First-principles data

orthorhombic I2Sr [Pbca] / r2SCAN+D3 / scattering efficiency of the strongest Raman line above 50 cm⁻¹: 16.6 10⁻⁹ per cm and steradian / scattering efficiency of all the Raman lines above 50 cm⁻¹, longitudinal ones aside: 95.5 10⁻⁹ per cm and steradian / share of the strongest Raman line in the spectrum's area: 17 % / highest vibration at Γ, without the longitudinal shift: 145 cm⁻¹
orthorhombic AsInS [Pnma] / perturbation theory for the Raman spectrum (r2SCAN, on rev-vdW-DF2's modes) / scattering efficiency of the strongest Raman line above 50 cm⁻¹: 7110.8 10⁻⁹ per cm and steradian / scattering efficiency of all the Raman lines above 50 cm⁻¹, longitudinal ones aside: 33232.0 10⁻⁹ per cm and steradian / share of the strongest Raman line in the spectrum's area: 21 %